1. NaBC (P-6m2): PBEsol elastic constant C13 4.09 GPa, elastic constant C33 221.6 GPa, elastic constant C44 47.36 GPa, Poisson's ratio (Hill average) 0.187, longitudinal speed of sound in a polycrystal 10.36 km/s, transverse speed of sound in a polycrystal 6.425 km/s
2. Ba<sub>2</sub>CN<sub>2</sub>Cl<sub>2</sub> (C2/m): r²SCAN mean electron effective mass 0.49 m_e